Simulation summary

formula  space group  system  theory  remark  result
S2Se2SnZr  P-4, No. 81  +0.8% biaxial strain in the (110) plane  PBEsol  -  CBM effective mass 0.66 m_e
HfPt2Al  Fm-3m  -  HSE06  -  formation enthalpy -1.15 eV/atom
Pb2RuTaO6  P4/mmm  -  TM  -  DOS near E_F (about ±0.2 eV) 0.242 states/eV per atom; electron spin polarization in an energy window around E_F -78.86 %; highest spin moment of any atom 0.753 μB
Cl4KLa  P4/mmm, No. 123  -  HSE06  -  formation enthalpy -2.45 eV/atom
Mn3Ni7PdPt  Fmmm, No. 69  -  PET-OMat-S (machine-learned potential)  -  compression modulus 167 GPa
Sc2Ni2Zn  Immm  at 4 GPa  SOGGA  -  computed energy band gap 0.00 eV
FeCo4Pd2Pt3  Pmm2  at 5 GPa  r²SCAN  -  magnetic moment 1.30 Bohr magnetons per atom
Cu3Au-type Ir3Sc  -  -  TM  -  DOS near E_F (about ±0.2 eV) 1.018 states/eV per atom; mean magnitude of the group velocity on the Fermi surface 3.959 10⁵ m/s
As7Ga8Sb  I-42m, No. 121  -  GFN1-xTB (tight binding)  -  volume 24.7 Å³/atom
Co2NiPdRu4  Amm2, No. 38  on the lattice of Fe4Co2PdNi  PBEsol  -  magnetic moment 0.26 Bohr magnetons per atom
C4O2Se4  P2_1/c, No. 14  -  HSE06+D3  -  shortest O–X distance (X in the first shell) 1.201 Å; maximum first-shell O–neighbour separation r_max 1.201 Å
BaO3Pd  P6_3/mmc, No. 194  -  r²SCAN  -  hole eff. mass (directional harmonic avg.) 2.930 m_e
InSSc2  R-3m, No. 166  +1.5% uniaxial strain along [1-100]  PBEsol  -  DOS near E_F (about ±0.2 eV) 0.496 states/eV per atom; mean magnitude of the group velocity on the Fermi surface 3.985 10⁵ m/s; strain energy 1.424 meV/atom; σ_uniaxial (tensile > 0) 1.434 GPa
C3H5N3O8  Cmc2_1, No. 36  -1% biaxial strain in the (001) plane  HSE06+D3(BJ)  doubtful  hole eff. mass (directional harmonic avg.) 4.255 m_e
B2O6SnV  R-3, No. 148  -2.4% uniaxial strain along [0001], other dimensions held  PBEsol  -  DOS near E_F (about ±0.2 eV) 0.504 states/eV per atom; electron spin polarization in an energy window around E_F 100 %; highest spin moment of any atom 0.851 μB; strain energy 2.452 meV/atom; σ_uniaxial (tensile > 0) -2.898 GPa
CrRbSe2  R-3m, No. 166  spins up-up-down-down  optPBE-vdW  -  magnetic moment 0.00 Bohr magnetons per atom